[r2SCAN, without spin-orbit coupling, averaged at 300 K, over all directions] monoclinic ZnBe2Te3 (space group Cc, no. 9): average hole effective mass = 0.47 m₀
[r2SCAN+rVV10, averaged at 300 K] trigonal silver hexafluorosilicate (space group P-3m1, no. 164): average hole effective mass = 6.14 m₀
[r2SCAN+rVV10, without spin-orbit coupling, averaged at 300 K, over all directions] tetragonal SrInAlSe4 (space group P4/nbm, no. 125): average hole effective mass = 0.97 m₀
[r2SCAN+rVV10, averaged at 300 K] tetragonal Ba2CaTi3O9 (space group P4/mmm, no. 123): average hole effective mass = 2.01 m₀
[r2SCAN, averaged at 300 K, over all directions] monoclinic sodium antimony disulfide (space group C2/c, no. 15): average hole effective mass = 0.40 m₀
[r2SCAN+rVV10, without spin-orbit coupling, averaged at 300 K, over all directions] orthorhombic Bi2GeO5 (space group Cmc21, no. 36): average hole effective mass = 1.96 m₀
[r2SCAN+rVV10, averaged at 300 K] hexagonal LuGaO3 (space group P63cm, no. 185): average hole effective mass = 6.05 m₀
[r2SCAN, averaged at 300 K, over all directions] Mg3BN3 (space group P63/mmc): average hole effective mass = 3.24 m₀
[r2SCAN, without spin-orbit coupling, averaged at 300 K, over all directions] tetragonal Cu2InBS4 (space group I-4, no. 82): average hole effective mass = 1.40 m₀
[r2SCAN+rVV10, without spin-orbit coupling, averaged at 300 K, over all directions] Li2TcI6 (space group R-3): average hole effective mass = 1.35 m₀
[r2SCAN+rVV10, without spin-orbit coupling, averaged at 300 K, over all directions] rhombohedral GdBN2 (space group R-3c, no. 167): average hole effective mass = 1.77 m₀
[r2SCAN, averaged at 300 K, over all directions] Cu3PS4 (space group Pmn21): average hole effective mass = 1.05 m₀
[r2SCAN+U, without spin-orbit coupling, averaged at 300 K, over all directions] Sr16Co7InNb8O48 (space group Fm-3m): average hole effective mass = 6.52 m₀
[r2SCAN, averaged at 300 K, over all directions] orthorhombic Mg4(CN2)N2 (space group Pnma, no. 62): average hole effective mass = 1.09 m₀
[r2SCAN, averaged at 300 K, over all directions] half-Heusler TiPtSn (space group F-43m): average hole effective mass = 1.23 m₀
[r2SCAN+rVV10, without spin-orbit coupling, averaged at 300 K, over all directions] CsGdZnTe3 (space group Cmcm): average hole effective mass = 0.49 m₀